Calculated properties

- cluster of 5 Ti atoms on Rh(111), lowest form found, unreacted with the surface: GGA-PBEsol (remark: the same calculation in r2SCAN+rVV10 missed its lab check; a larger cell may hold a lower, longer shape; rests on an intact structure that is metastable against reacting with the surface) dissociation energy into adsorbed 3-atom and 2-atom clusters -1.03 eV
- wurtzite ZnO (P63mc), Ag on Zn's site next to Sn on Zn's site, charge +2, spin 1/2, about C1 symmetry, nucleus: O with 3 Zn at 1.95 to 2.00 Å and 1 Ag at 2.03 Å, 2.03 Å from the atom with the most spin: r²SCAN on HSE06 geometries (remark: in a test radical the isotropic part was over 25% off the all-electron value) isotropic hyperfine parameter a for ¹⁷O -30.7 MHz, A_dip(¹⁷O) (A∥ = A_iso + 2A_dip) -28.4 MHz
- diffusion of the pair of substitutional P and a vacancy on Rh sites along the Σ3 (111)[1-10] symmetric tilt grain boundary in CsCl-type RhAl: RPBE (remark: not checked against measurements) ΔE_seg (reference: same defect in bulk RhAl, negative = segregation favored) -2.02 eV
- initially bare Si0.5Ge0.5(100), with buckled dimers (p(2×2)), after adsorbing 9.8 H per nm², reaction H(g) → H(surface), 1.23 nm² cell: r²SCAN+rVV10 (remark: this method missed its lab check on metals; a rebuilt layer, which a real surface needn't reach; one random arrangement of the alloy) avg. reaction energy, zero to current coverage -2.93 eV
- gas-phase dissociative electron attachment e⁻ + Si(allyl)Cl3 → Si(allyl)Cl2⁻ + Cl: PBE0-D3(BJ)//ωB97X-D3(BJ) (remark: not checked against measurements) 0 K thermochemical limit for the reaction 2.42 eV
- gas-phase ligand exchange MgCp2 + Al(CH3)3 → Mg(CH3)Cp + Al(CH3)2Cp: collision-limit rate theory on PW6B95-D3(BJ)//ωB97X-D3(BJ) (remark: not checked against measurements; no saddle was found, and the real rate may be far lower; one step's saddle wasn't found in DFT) upper limit to log₁₀ k at 100 °C (high-pressure limit, k in cm³ molecule⁻¹ s⁻¹) -18.7, upper limit to log₁₀ k at 200 °C (high-pressure limit, k in cm³ molecule⁻¹ s⁻¹) -16.5, upper limit to log₁₀ k at 300 °C (high-pressure limit, k in cm³ molecule⁻¹ s⁻¹) -15.1, upper limit to log₁₀ k at 400 °C (high-pressure limit, k in cm³ molecule⁻¹ s⁻¹) -14.1
- TaAl3 (I4/mmm), (110) surface, D022 structure, 16.3 Å slab, with a stepped cut in a cell of 5.42 × 8.50 Å, for the outermost Al atom: r²SCAN Bader effective charge Q 0.20 e, closest Al–Al separation 2.616 Å
- amorphous In-Ga-Zn oxide (In:Ga:Zn = 4:2:3), O atom (bonded to 3 In and 1 Zn; 3.71 Å from the defect) at an O vacancy with one H 2.2 Å away (charge -1; as H on metal; the missing O was bonded to 1 In, 1 Ga and 2 Zn; the metals nearest to the vacant site are Zn at 1.4 Å, Ga at 1.5 Å, Zn at 2.0 Å, In at 2.4 Å and Zn at 3.4 Å): r²SCAN (remark: not checked against measurements; a learned potential made the glass; it may ionize in a larger cell; metals trap two of the electrons, and in HSE06 such forms are almost never as stable as charge +1; without the cell's charged background, about 0.2 eV higher per unit of positive charge; with the core hole its sign may differ) O 1s BE shift (initial state only) vs. mean O BE of the defect-free film 0.13 eV, ΔEB(O 1s, initial state) with respect to the same site in the defect-free cell -0.20 eV
- hydroxylated monoclinic HfO2(-111), with 2.3 terminal OH and 2.3 bridging OH per nm², reaction O-H* + AlHMe2 → O-AlMe2* + H2 (first ligand exchange), 1.31 nm² cell: HSE06-D3(BJ)//r²SCAN+rVV10 (remark: not checked against measurements) adsorption energy E_ads of the reactant (negative = exothermic) -2.82 eV, reaction energy from separated reactants to separated products -3.10 eV, reaction energy ΔE from non-interacting reactants to adsorbed products, desorption not included -3.20 eV, E_des of the gas-phase product 0.10 eV
- reaction Hf(CH3)2Cp2* → Hf(cyclo[CCHCHCHCH])(CH3)2(Cp)* + H* on Si-terminated HfSi(210) (axes b < c < a): harmonic transition-state theory on r²SCAN+rVV10//rev-vdW-DF2 (remark: the same calculation in rev-vdW-DF2 missed its lab check on barriers) lg(k_fwd/s⁻¹) at 200 °C 3.3, lg(k_fwd/s⁻¹) at 300 °C 5.0, lg(k_fwd/s⁻¹) at 400 °C 6.1, log₁₀ of the surface reaction probability per collision from the gas phase at 300 °C -1.3
- SiH3Cl adsorbed on Si-terminated Mo3Si(110) precovered with 3.7 N(CH3)2 per nm², 1.35 nm² cell: optB88-vdW//rev-vdW-DF2 (remark: the same calculation in rev-vdW-DF2 missed its lab check on clean surfaces; an adsorbed state may be short-lived; the search may have missed a lower arrangement of the layer) adsorption energy (negative values indicate binding) -1.21 eV, change in adsorbate binding energy from the clean surface (positive = weakened, negative = strengthened) 0.23 eV
- CC(O)CCHO* + O* -> CC(O)CCO* + OH* on Ir (100): rev-vdW-DF2 (remark: not checked against measurements) ΔE of reaction with adsorbates at infinite separation 0.12 eV
- additional S atom in a-Ru₅₀Ta₅₀, in one cell, at the most stable site, with nearby atoms Ru 2.26, Ru 2.27, Ru 2.36, Ta 2.36, Ta 2.52, Ta 2.53, Ru 2.63 Å away, without zero-point energy: RPBE on rescaled r²SCAN geometries (remark: not checked against measurements; a learned potential made the glass) dissolution energy per atom from gaseous triplet S₂ at the most stable site -1.27 eV
- amorphous SiOCN with 11 at.% H (Si₄₀O₄₀N₁₈C₁₀H₁₄ model), reaction Si-O + HCl → Si-Cl + H-O of one molecule with one Si-O bond, at one 1.6 Å bond picked as typical, with the attacked Si bonded to 4 O, and the leaving O to 2 Si at an angle of 142° to the bond: rev-vdW-DF2 on r²SCAN+rVV10 geometries (remark: barely checked against measurements; the glass is a bond-switching model; probably about 0.2 eV too low, to judge by coupled cluster on molecules; the attacked bond doesn't fully break) energy of the activated complex relative to the free gas and the bare glass 1.54 eV, activation energy Ea from the lowest-energy pre-reaction state at the bond 1.68 eV
- zincblende indium(III) antimonide, In-site Sr (Sr_In), with chemical potentials relative to the elements of 0 eV for Sr and 0 eV for In: r²SCAN+rVV10 with HSE06 band edges (remark: an unsure finite-size correction; not checked against measurements) ΔEf(q = 0) with the Fermi energy at the VBM 0.30 eV, ΔEf(q = -1) with the Fermi energy at the VBM 0.32 eV, defect formation enthalpy with the Fermi energy at midgap 0.14 eV
- clean C54-TiSi₂(001), N atom (in C3H8N; bonded to 2 C, and to Ti of the surface) of reacted Ti(NEtMe)4 (split into C9H24N3Ti (on Si and Ti) and C3H8N (on Ti)), coverage 0.64 per nm²: PBEsol ΔSCF on r²SCAN+rVV10 geometries (remark: its lab check passed, but had no case like this; the thin slab distorts; the surface is metastable, as it has a lower form; other products may be lower) binding energy of the N 1s photoemission line (zero at the Fermi level, calibrated using one measured line) 397.75 eV
- a-In–Ga–Zn–O with cation ratio In:Ga:Zn = 5:1:3, In atom (bonded to 6 O at 2.18 to 2.36 Å), defect-free, quenched sample 6: LAK on r²SCAN geometries (remark: such values missed their lab check, which had only other elements; a learned potential made the glass) C_Q(¹¹⁵In) -169 MHz
- adsorbed SiF₄ on bare Al(111), coverage 0.91 per nm², intact: r²SCAN+rVV10 (remark: this method missed its lab check) E_ads (negative for stable adsorption) -0.21 eV
- amorphous In-Ga-Zn oxide (In:Ga:Zn = 1:1:4), O atom (neighbours Ga at 1.91 Å (which has 4 O), Zn at 2.03 Å (4 O), Zn at 2.10 Å (4 O), Zn at 2.11 Å (4 O); 4.36 Å from the defect) at an O vacancy holding one H (charge 0; as H on metal; the missing O was bonded to 1 In and 2 Zn; nearest metals Zn at 1.6 Å, In at 2.1 Å, In at 2.5 Å, Ga at 3.0 Å and Zn at 3.0 Å): HSE06 on r²SCAN geometries (remark: not checked against measurements; a learned potential made the glass; this form is never the stable one in HSE06) isotropic ¹⁷O hyperfine constant a_iso -47.5 MHz, smallest-magnitude principal component of the oxygen-17 hyperfine interaction -39.8 MHz, principal value of A(¹⁷O) with the second-largest magnitude -39.9 MHz, oxygen-17 principal hyperfine parameter A of largest magnitude -62.7 MHz
- gas-phase dissociative electron attachment e⁻ + SnH(OMe)3 → Sn(OMe)3⁻ + H: CCSD(T)//ωB97X-D3(BJ) (remark: not checked against measurements) 0 K thermochemical limit for the reaction -0.09 eV
- parallel bilayer of CdBr2 midway between AbC AbC and AbC BcA stacking, sites lettered from the bottom, anions in capitals: optB86b-vdW (remark: not checked against measurements; sensitive to the choice of valence shells) interlayer sliding energy measured from the AbC AbC registry 15.02 meV per unit cell, vertical separation between the closest atomic planes of neighboring layers 3.265 Å
- reaction NiCp2* → Ni(cyclo[CCHCHCHCH])(Cp)* + H* on Ni/Si-terminated NiSi(111) precovered with 7.8 Ni per nm², 1.54 nm² cell: RPBE//rev-vdW-DF2 (remark: the barrier may be far too high, as the path may not begin at the reactant's lowest pose) Ea,app (from the gas-phase reactant) -0.10 eV
- a-In–Ga–Zn–O with cation ratio In:Ga:Zn = 3:1:1, Zn atom (bonded to 4 O; 2.29 Å from the defect) at an O vacancy holding one H (charge +1; as H on metal; the missing O was bonded to 2 In and 2 Zn; nearest metals Zn at 1.5 Å, In at 2.2 Å, In at 2.3 Å, Zn at 2.3 Å and Zn at 3.4 Å): HSE06 on r²SCAN geometries (remark: such values missed their lab check; a learned potential made the glass) QCC C_Q for Zn-67 24.3 MHz
- atomic I adsorbed on Ru/Si-terminated CsCl-type RuSi(110) precovered with 2.1 tmm per nm², 0.97 nm² cell, tmm: trimethylenemethane: r²SCAN+rVV10//rev-vdW-DF2 (remark: the same calculation in rev-vdW-DF2 missed its lab check on clean surfaces) adsorption energy (negative values indicate binding) -2.82 eV, change in adsorbate binding energy from the clean surface (positive = weakened, negative = strengthened) -0.04 eV
- amorphous GaZnO_x (Ga/Zn = 1/5), Ga atom (bonded to 4 O; 3.12 Å from the defect) at interstitial H (charge -1; as a hydroxyl; nearest metals Zn at 2.4 Å, Zn at 2.4 Å, Zn at 2.5 Å, Ga at 2.6 Å and Zn at 2.8 Å): r²SCAN (remark: such values missed their lab check; a learned potential made the glass; metals trap two of the electrons, and in HSE06 such forms are almost never as stable as charge +1) nuclear quadrupole coupling constant C_Q of ⁷¹Ga -12.0 MHz, asymmetry parameter of the nuclear quadrupole interaction 0.85
- H_i defect in amorphous In-Sn-Zn oxide, cation ratio In:Sn:Zn = 4:1:1, Fermi level at the conduction band minimum, against ½H2: HISS (remark: a learned potential made the glass; not checked against measurements) standard deviation over samples of the lowest formation energy among all sites, charge +1 0.25 eV, standard deviation among samples of the energy of formation at the energetically most favourable site for charge -1, considering only hydridic H at charge -1 0.20 eV
- alpha-molybdic oxide, Mo-site Au (Au_Mo): r²SCAN+rVV10 with HSE06 band edges ZPL energy for electron capture by the +1 charge state 2.20 eV, Franck–Condon shift for electron capture at charge +1 0.76 eV, mean phonon energy of the q → q − 1 electron-capture transition with q = +1 67 meV, Huang–Rhys factor (lower bound) for electron capture in the +1 charge state 11.5, classical ΔEb for nonradiative electron capture at charge +1 0.68 eV, emission linewidth at 300 K for electron capture by the +1 charge state 0.57 eV
- AlP (F-43m) with Te on 3.12% of the P sites (7.6×10²⁰ cm⁻³), periodic array of neutral dopants, at the undoped r2SCAN lattice: r²SCAN (remark: not checked against measurements) SOC-induced change in EF − E_CBM (undoped host, rigid-band approximation, same electron concentration) 0.000 eV
- the reaction Si2Cl6* → SiCl2SiCl3* + Cl* on Si-terminated NbSi2(10-12) precovered with 13.7 F per nm², 1.53 nm² cell: harmonic transition-state theory on RPBE//rev-vdW-DF2 (remark: the surface itself rearranges; may include a further rebuilding of the surface; may be too fast, as any rise to the separated fragments isn't counted; the reactant is unbound in this method, so this means little) lg(k_fwd/s⁻¹) at 200 °C -15.9, lg(k_fwd/s⁻¹) at 300 °C -11.0, lg(k_fwd/s⁻¹) at 400 °C -7.6
- low quartz (silicon dioxide), O-site F paired with Si-site Hf (F_O–Hf_Si), net spin 1 μB at charge 0 and 0 μB at charge -1, in a metastable form at charge 0: HSE (remark: one charge is never the lowest (negative U); it has rearranged away from the named sites) (0/-) defect level above the top of the valence band 4.40 eV, (0/-) defect level below the bottom of the conduction band 3.42 eV
- cubic BAs (F-43m), Zn on B's site, in its lowest form at each charge: HSE (remark: not checked against measurements) Fermi level above EV at which the stable charge state changes between 0 and -1, for a hydrostatic volume change of -1.5% 0.041 eV, Fermi level above EV at which the stable charge state changes between 0 and -1, for a hydrostatic volume change of +1.5% 0.044 eV, (0/-1) transition level above the valence band maximum under -2% biaxial (001) in-plane strain, for the lowest-energy orientation 0.017 eV, ε(0/-1) − E_VBM for the lowest-energy orientation under [110] uniaxial stress at -1% strain 0.031 eV, ε(0/-1) − E_VBM for the lowest-energy orientation under [110] uniaxial stress at +1% strain 0.021 eV
- the gas-phase dissociative electron attachment e⁻ + NbPhF4 → NbPhF3⁻ + F: ωB97M-V//ωB97X-D3(BJ) (remark: not checked against measurements; a ground state's spin is unsure) 0 K thermochemical limit for the reaction 3.96 eV